Calculated properties

crystal, space group, system, functional, remark, result, measured
intermetallic Ni3Sn, "P63/mmc, hexagonal", -, MACE-MPA-0 (machine-learned potential), -, lowest optical phonon at the zone centre (negative if imaginary) 93.48 cm⁻¹, -
Al2InP2Sb, "Cm, monoclinic", -, DFT-r2SCAN, -, lowest optical phonon at the zone centre (negative if imaginary) 71.84 cm⁻¹; mean lattice thermal conductivity at 300 K 22.14 W/(m K); mean lattice thermal conductivity at 300 K with a single isotope of each element 22.30 W/(m K), -
CaSn2Te3 (calcium tin telluride), "P-3m1, trigonal", -, MACE-MPA-0 (machine-learned potential), -, lowest optical phonon at the zone centre (negative if imaginary) 30.63 cm⁻¹, -
AgMnInS3 (silver manganese indium sulfide), "P1, triclinic", biaxially strained by -1% in the (001) plane, DFT-HSE06, -, magnetic moment 0.0 μB/atom, -
Mo2P3 (molybdenum phosphide), "P-6m2, hexagonal", biaxially strained by +2.25% in the (0001) plane, DFT-r2SCAN, -, calculated band gap 0.0 eV, -
BaSrSe2O6, R-3, -, HSE06+BSE, -, binding energy of the lowest direct exciton 1.326 eV; energy of the lowest bright exciton 4.490 eV; refractive index at 589 nm with excitons 1.898, -
Zr2PtS6, P-3m1, -, r2SCAN+D3(BJ), without LO-TO splitting, highest zone-center phonon 363 cm-1, -
Ruddlesden-Popper barium orthoplumbate, "I4/mmm, tetragonal", -, DFT-r2SCAN, -, density 7.293 g/cm³; mean distance to the nearest neighbour 2.275 Å; lattice constant a 4.328 Å; lattice constant c 13.27 Å; mean distance from the Pb site to its 6 nearest neighbours 2.162 Å, "density 7.34 g/cm³ (tetragonal), a = 4.305, c = 13.273 Å (K2MgF4 type)"
intermetallic Ag3PdCu2Sn2, "Amm2, orthorhombic", -, SevenNet-0 (machine-learned potential), without LO-TO splitting, highest zone-center phonon 168 cm-1, -
Ba4PdPt3Te4 (barium palladium platinum telluride), "C2, monoclinic", -, DFT-HSE06, -, volume 29 Å³/atom, -
Cu2ScGaSe4 (copper scandium gallium selenide), "I-42m, tetragonal", -, DFT-PBEsol, -, lowest optical phonon at the zone centre (negative if imaginary) 45.68 cm⁻¹, -
YPSe4, "P-1, triclinic", -, r2SCAN+D3(BJ), -, volume 27 Å³/atom, -
intermetallic TaW3Mo4, "Pmmm, orthorhombic", keeping the TaV3Mo4 lattice, DFT-PBEsol, -, electron-phonon coupling constant λ 0.249; electrons' mean free path at 300 K 21.54 nm, -
Ba2Tl2O5 (barium thallium oxide), "Ima2, orthorhombic", biaxially strained by -2.4% in the (001) plane, PET-MAD-S 1.6 (machine-learned potential), -, lowest optical phonon at the zone centre (negative if imaginary) 56.74 cm⁻¹, -
intermetallic HfPd2Cu, "I4/mmm, tetragonal", -, DFT-PBEsol, -, formation energy -0.7 eV/atom, -
LaCO3F, "P-62m, hexagonal", +1.2% [0001]/[11-20] shear strain, DFT (LDA), -, calculated smallest direct gap 4.297 eV, -
Sb2AlNAs2, "P3m1, trigonal", -, DFT-HSE06, -, formation energy 0.3 eV/atom, -
h-BN, P63/mmc, -0.75% uniaxial strain along [1-100], rVV10, -, lowest optical phonon at the zone centre (negative if imaginary) 46.11 cm⁻¹, -
intermetallic YFeAl2, "Cmcm, orthorhombic", -, DFT-r2SCAN, -, formation energy -0.3 eV/atom, -
chlorine monofluoride, "P21/c, monoclinic", -, mBJ, -, calculated smallest direct gap 4.207 eV, -
Rb3Cs3H3Br2Cl, "Cm, monoclinic", -, DFT-r2SCAN, -, electron effective mass 0.50 m_e, -
NiMgS2, P-4m2, -, r2SCAN+rVV10, -, volume 18 Å³/atom, -
intermetallic MgLaYAl, "F-43m, cubic", -, AM05, -, formation energy -0.3 eV/atom, -
Ga2InBP4, "R3m, rhombohedral", "(0001) biaxial strain, ε_∥ = +1%, ε_⊥ = 0", DFT-PBEsol, without LO-TO splitting, highest zone-center phonon 703 cm-1, -
Ca4In, I4/m, -, DFT (LDA), -, bulk modulus 24 GPa, -
antiperovskite AlTi3C, -, -, GAM, -, lowest optical phonon at the zone centre (negative if imaginary) 153.4 cm⁻¹, -
Ag2MnSnSe4 (silver manganese tin selenide), "I-42m, tetragonal", keeping the Ag2CdSnSe4 lattice, DFT-r2SCAN, without LO-TO splitting, highest zone-center phonon 214 cm-1, -
Ca2PtH4 (calcium platinum hydride), "I4/mmm, tetragonal", -, DFT-PBEsol, doubtful: the gap is so narrow that the bands may be inverted, electron effective mass 0.15 m_e, -
BaSrZn2Si2, P-3m1, -, SG4, -, volume 24 Å³/atom, -
KNaLiSb (potassium sodium lithium antimonide), "R3m, rhombohedral", -, DFT-PBEsol, -, formation energy -0.5 eV/atom, -
intermetallic MoCu, "P21/m, monoclinic", -, SCAN, -, density of states within about 0.2 eV of the Fermi level 0.500 states/eV per atom; mean Fermi velocity 4.749 10⁵ m/s, -
intermetallic Hf2MoAg, "P4/mmm, tetragonal", -, DFT-r2SCAN, -, density of states within about 0.2 eV of the Fermi level 0.771 states/eV per atom; mean Fermi velocity 4.187 10⁵ m/s, -